First-principles data

r²SCAN+rVV10 predicts that bismuth tin selenide (BiSnSe<sub>3</sub>) (P2<sub>1</sub>/m, No. 11) has a C<sub>abs</sub>/V of a small sphere in water (400–700 nm) of 6.9 μm²/μm³ and a C<sub>abs</sub>/V of a small sphere in water (700–1350 nm) of 2.9 μm²/μm³.

r2SCAN gives the La-Mg-In compound LaMgIn<sub>3</sub> (I-4m2, No. 119) a C<sub>abs</sub>/V of a small sphere in water (400–700 nm) of 12 μm²/μm³ and a C<sub>abs</sub>/V of a small sphere in water (700–1350 nm) of 5.2 μm²/μm³.

r2SCAN gives the Mg-Rh-Pd compound MgRhPd<sub>6</sub> (P4/mmm, No. 123) a C<sub>abs</sub>/V of a small sphere in water (400–700 nm) of 15 μm²/μm³ and a C<sub>abs</sub>/V of a small sphere in water (700–1350 nm) of 3.2 μm²/μm³.

r2SCAN gives HfTaNb2 (Fm-3m) a C<sub>abs</sub>/V of a small sphere in water (400–700 nm) of 20 μm²/μm³ and a C<sub>abs</sub>/V of a small sphere in water (700–1350 nm) of 2.7 μm²/μm³.

r2SCAN gives the Ba-Ca-Pd compound BaCaPd<sub>2</sub> (R-3m, No. 166) a C<sub>abs</sub>/V of a small sphere in water (400–700 nm) of 26 μm²/μm³ and a C<sub>abs</sub>/V of a small sphere in water (700–1350 nm) of 6.4 μm²/μm³.

r2SCAN gives PaIrAl5 (P4/mmm) a C<sub>abs</sub>/V of a small sphere in water (400–700 nm) of 17 μm²/μm³ and a C<sub>abs</sub>/V of a small sphere in water (700–1350 nm) of 5.0 μm²/μm³.

r2SCAN gives vanadium boride (VB<sub>3</sub>) (Amm2, No. 38) a C<sub>abs</sub>/V of a small sphere in water (400–700 nm) of 16 μm²/μm³ and a C<sub>abs</sub>/V of a small sphere in water (700–1350 nm) of 4.6 μm²/μm³.

r2SCAN predicts that YScIrAg (F-43m) has a C<sub>abs</sub>/V of a small sphere in water (400–700 nm) of 21 μm²/μm³ and a C<sub>abs</sub>/V of a small sphere in water (700–1350 nm) of 8.9 μm²/μm³.

r2SCAN gives the Ni-Cu-Zn compound NiCuZn<sub>6</sub> (I4/mmm, No. 139) a C<sub>abs</sub>/V of a small sphere in water (400–700 nm) of 14 μm²/μm³ and a C<sub>abs</sub>/V of a small sphere in water (700–1350 nm) of 4.4 μm²/μm³.

r2SCAN gives the Sc-Ni-Ir compound Sc<sub>3</sub>NiIr<sub>2</sub> (Cmmm, No. 65) a C<sub>abs</sub>/V of a small sphere in water (400–700 nm) of 21 μm²/μm³ and a C<sub>abs</sub>/V of a small sphere in water (700–1350 nm) of 5.6 μm²/μm³.

r²SCAN+U gives manganese neptunium oxide (MnNpO<sub>4</sub>) (Cmmm, No. 65) a C<sub>abs</sub>/V of a small sphere in water (400–700 nm) of 7.6 μm²/μm³ and a C<sub>abs</sub>/V of a small sphere in water (700–1350 nm) of 7.7 μm²/μm³.

r2SCAN predicts that Hf3Pd2Zn (P4mm) has a C<sub>abs</sub>/V of a small sphere in water (400–700 nm) of 15 μm²/μm³ and a C<sub>abs</sub>/V of a small sphere in water (700–1350 nm) of 5.4 μm²/μm³.

r2SCAN gives Ca2Ag3 (Cmce) a C<sub>abs</sub>/V of a small sphere in water (400–700 nm) of 51 μm²/μm³ and a C<sub>abs</sub>/V of a small sphere in water (700–1350 nm) of 3.8 μm²/μm³.

r²SCAN+rVV10 gives GeP (R-3m, No. 166) a C<sub>abs</sub>/V of a small sphere in water (400–700 nm) of 3.0 μm²/μm³ and a C<sub>abs</sub>/V of a small sphere in water (700–1350 nm) of 0.07 μm²/μm³.

r2SCAN predicts that the Mn-Ni-Pt-Al compound MnNiPtAl (F-43m, No. 216) has a C<sub>abs</sub>/V of a small sphere in water (400–700 nm) of 22 μm²/μm³ and a C<sub>abs</sub>/V of a small sphere in water (700–1350 nm) of 8.8 μm²/μm³.

r2SCAN predicts that hafnium ruthenium silicide (HfRuSi<sub>2</sub>) (Immm, No. 71) has a C<sub>abs</sub>/V of a small sphere in water (400–700 nm) of 13 μm²/μm³ and a C<sub>abs</sub>/V of a small sphere in water (700–1350 nm) of 5.9 μm²/μm³.

r2SCAN predicts that KRh<sub>2</sub>SbP (I4mm, No. 107) has a C<sub>abs</sub>/V of a small sphere in water (400–700 nm) of 14 μm²/μm³ and a C<sub>abs</sub>/V of a small sphere in water (700–1350 nm) of 7.1 μm²/μm³.

r2SCAN predicts that the La-Pt-Cu-Al compound LaPtCuAl<sub>2</sub> (P4/nmm, No. 129) has a C<sub>abs</sub>/V of a small sphere in water (400–700 nm) of 27 μm²/μm³ and a C<sub>abs</sub>/V of a small sphere in water (700–1350 nm) of 4.8 μm²/μm³.

r2SCAN predicts that La2Pd4Zn3In (P-4m2) has a C<sub>abs</sub>/V of a small sphere in water (400–700 nm) of 25 μm²/μm³ and a C<sub>abs</sub>/V of a small sphere in water (700–1350 nm) of 4.8 μm²/μm³.

r2SCAN gives Ni2PtSe4 (Fd-3m) a C<sub>abs</sub>/V of a small sphere in water (400–700 nm) of 20 μm²/μm³ and a C<sub>abs</sub>/V of a small sphere in water (700–1350 nm) of 5.3 μm²/μm³.

r2SCAN predicts that Y<sub>3</sub>RuPt<sub>2</sub>InSn<sub>2</sub> (Amm2, No. 38) has a C<sub>abs</sub>/V of a small sphere in water (400–700 nm) of 11 μm²/μm³ and a C<sub>abs</sub>/V of a small sphere in water (700–1350 nm) of 7.2 μm²/μm³.

r2SCAN gives barium silver antimonide (BaAg<sub>4</sub>Sb<sub>2</sub>) (P4<sub>2</sub>/mnm, No. 136) a C<sub>abs</sub>/V of a small sphere in water (400–700 nm) of 15 μm²/μm³ and a C<sub>abs</sub>/V of a small sphere in water (700–1350 nm) of 4.9 μm²/μm³.

r2SCAN predicts that Ba<sub>2</sub>Ag<sub>4</sub>SbAs<sub>3</sub> (P-4m2, No. 115) has a C<sub>abs</sub>/V of a small sphere in water (400–700 nm) of 14 μm²/μm³ and a C<sub>abs</sub>/V of a small sphere in water (700–1350 nm) of 12 μm²/μm³.

r²SCAN+rVV10 predicts that indium selenide (In<sub>2</sub>Se) (Cmcm, No. 63) has a C<sub>abs</sub>/V of a small sphere in water (400–700 nm) of 12 μm²/μm³ and a C<sub>abs</sub>/V of a small sphere in water (700–1350 nm) of 4.6 μm²/μm³.